First-principles data

At the HSE06 hybrid DFT level, a C dangling bond (backed by three Si, a C adatom over a second-layer C) with P in place of the C near the interface of SiO2 on the polar faces of 4H-SiC (0.4 Å into the amorphous SiO2 from interface 1, the Si face, (0001), of 4H-SiC against SiO2) (remark: one site in one model) shows a net spin moment (charge state -1) of 1 μB, a length of the P atom's shortest bond, to Si (charge state -1) of 2.265 Å, an intrinsic atomic orbital (IAO) charge of the P atom (charge state -1) of -0.40 e and a largest Hirshfeld spin of one atom, on Si (charge state -1) of 0.36 μB.